First-principles data

At the r2SCAN+rVV10 level, the neutral F vacancy (Vac_{F}) in F2MgMnO8P2V (space group P-1, triclinic) (30-atom cell) shows a computed width of the largest electronic gap close to EF of 0.993 eV and a computed ε(lowest unoccupied) − ε(highest occupied) of 0.109 eV. At the DD-PBE0 level, MgO5ScTa (space group Amm2, orthorhombic) shows a computed width of the largest electronic gap close to EF of 6.319 eV and a computed ε(lowest unoccupied) − ε(highest occupied) of 6.319 eV.